1. monoclinic hafnium(IV) oxide (P2₁/c, monoclinic), defect pair of a C-for-O substitution and an interstitial H atom (C_O–Hᵢ), oxygen site having 3 hafnium neighbours, mean distance 2.08 Å, excess of spin-up over spin-down worth 0 μB at charge +1 and 1 μB at charge 0: DD-r2SCAN (remark: it has rearranged away from the named sites; a lower electronic state was found; one charge is never the lowest (negative U); the carrier changes its orbital on the way; one vibration describes it poorly; from an extrapolated curve; such barriers missed their lab check, and real ones can be far lower) classical capture barrier from the configuration-coordinate curves (electron capture at charge +1) 0.06 eV, Marcus capture barrier (electron capture at charge +1) 0.00 eV
2. monoclinic InGaZnO₄ (indium gallium zinc oxide) (P2/m, monoclinic), defect pair of a Li-for-Zn substitution and an O monovacancy (Li_Zn–V_O), ordered cation arrangement, O site bonded to 3 In and 1 Zn at 2.12 Å on average, net magnetization 1 μB (q = 0), 0 μB (q = -1): r2SCAN (remark: one charge is never the lowest (negative U); one charge would lose its carrier to a band; from an extrapolated curve; such barriers missed their lab check, and real ones can be far lower) classical capture barrier from the configuration-coordinate curves (hole capture at charge -1) 0.33 eV
3. 4H-carborundum (P6₃mc, hexagonal), Rh-for-Si substitution (Rh_Si), Si(h) site, total magnetization 1 μ_B (q = 0) and 2 μ_B (q = -1): HSE06 (remark: from an extrapolated curve; such barriers missed their lab check, and real ones can be far lower) classical capture barrier from the configuration-coordinate curves (electron capture at charge 0) 0.36 eV
4. β-trisilicon tetranitride (P6₃/m, hexagonal), As-for-N substitution (As_N), nitrogen site having 3 silicon neighbours, mean distance 1.74 Å, excess of spin-up over spin-down worth 0 μB at charge 0 and 1 μB at charge -1: r2SCAN (remark: one charge is never the lowest (negative U); such barriers missed their lab check, and real ones can be far lower) classical capture barrier from the configuration-coordinate curves (hole capture at charge -1) 1.74 eV